First-principles data

## beta-Si3N4, Fe_Si defect, charge -1, spin 5/2, about Cs symmetry, nucleus: N with 2 Si at 1.68 Å and 1 Fe at 1.89 Å, 1.89 Å from the atom with the most spin, mean of 2 alike
PBEsol on HSE06 geometries results
isotropic ¹⁴N hyperfine coupling a: 3.04 MHz
axial ¹⁴N hyperfine coupling b (A∥ = a + 2b): -0.84 MHz
quadrupole coupling eQVzz/h of ¹⁴N: -1.03 MHz
net spin on the atom (in its Voronoi cell): 0.205 electrons

## 2H-AlN, V_Al-C_N associate, charge -1, spin 1/2, about Cs symmetry, nucleus: N with 4 Al at 1.88 to 1.90 Å, 2.91 Å from the atom with the most spin, mean of 2 alike
DD-PBE0 on HSE06 geometries results
remark: this charge is never the stable one
isotropic ¹⁴N hyperfine coupling a: 3.37 MHz
axial ¹⁴N hyperfine coupling b (A∥ = a + 2b): 2.13 MHz
quadrupole coupling eQVzz/h of ¹⁴N: -0.05 MHz
net spin on the atom (in its Voronoi cell): 0.036 electrons

## wurtzite GaN (space group P6_3mc, #186), As_Ga defect, charge +1, spin 1/2, about C3v symmetry, nucleus: N with 4 Ga at 1.93 to 1.95 Å, 3.05 Å from the atom with the most spin, mean of 3 alike
HSE06 results
remark: this charge is never the stable one
isotropic ¹⁴N hyperfine coupling a: 5.06 MHz
axial ¹⁴N hyperfine coupling b (A∥ = a + 2b): 0.62 MHz
quadrupole coupling eQVzz/h of ¹⁴N: -0.16 MHz
field-gradient asymmetry η: 0.70
net spin on the atom (in its Voronoi cell): 0.012 electrons
net s spin on the atom (in its PAW sphere): 0.002 electrons

## sinoite (Si2N2O), Zn_Si defect, charge 0, spin 1, about C1 symmetry, nucleus: N with 2 Si at 1.73 to 1.74 Å and 1 Zn at 1.99 Å, with the most spin, mean of 2 alike
PBEsol on HSE06 geometries results
isotropic ¹⁴N hyperfine coupling a: 8.05 MHz
axial ¹⁴N hyperfine coupling b (A∥ = a + 2b): 12.6 MHz
quadrupole coupling eQVzz/h of ¹⁴N: 2.79 MHz
net spin on the atom (in its Voronoi cell): 0.566 electrons

## hexagonal BN, H_i-V_B associate, at the measured lattice, charge 0, spin 1, about C2v symmetry, nucleus: N with 1 H at 1.02 Å and 2 B at 1.42 Å, 2.76 Å from the atom with the most spin
DD-PBE0 on HSE06 geometries results
isotropic ¹⁴N hyperfine coupling a: 6.71 MHz
axial ¹⁴N hyperfine coupling b (A∥ = a + 2b): 2.19 MHz
quadrupole coupling eQVzz/h of ¹⁴N: 1.82 MHz
net spin on the atom (in its Voronoi cell): 0.058 electrons